| Formula | Symmetry | System | Method | net spin moment [μ_B/atom] | observed |
|---|---|---|---|---|---|
| WTiV₂O₈ | C2/m | [100] axis strained uniaxially by +1.5% | PBEsol | 0.31 | - |
| Fe3O4 | I41md | - | PBEsol | 0.00 | Fe3O4 (Fd-3m): saturation moment per atom = 0.586 μB (approximate) |
| SnReSe₄ | P3m1 | pressurized to 0.5 GPa | PBE | 0.15 | - |
| NiPS₃ | C2/m | [010]–[001] shear strain: +1.8% | rev-vdW-DF2 | 0.00 | - |